First-principles data

formula & case & method & remark & quadrupole coupling C_Q of ²H [MHz] & field-gradient asymmetry η \\
\hline
amorphous InGaZnO4 (cooled at 270 K/ps) & H atom (of a hydroxyl; nearest O at 0.974 and 1.82 Å; its O has Ga at 1.86 Å (which has 4 O)) at interstitial H (charge -1; as a hydroxyl; nearest metals Ga at 2.2 Å, Ga at 2.3 Å, Ga at 2.6 Å, Zn at 2.7 Å and Ga at 2.8 Å) & LAK on r²SCAN geometries & such values missed their lab check, which had only other elements; a learned potential made the glass; metals trap two of the electrons, and in HSE06 such forms are almost never as stable as charge +1; includes a lasting rearrangement of the glass & 0.261 & 0.12 \\